First-principles data

rev-vdW-DF2 run on hexagonal WOSe (P-6m2), niobium atom occupying a tungsten lattice site (next to 6 O), doped with 25% niobium finished: calculated E_gap (HOMO-LUMO) = 0.000 eV
PBEsol run on trigonal ordered GaAs0.5Sb0.5 (P3m1), neutral antimony-on-gallium antisite defect (next to 1 As and 3 Sb), 36-atom supercell (remark: doubtful: the moment doesn't fit the electron count, so bands are partly filled on this k-mesh) finished: calculated E_gap (HOMO-LUMO) = 0.000 eV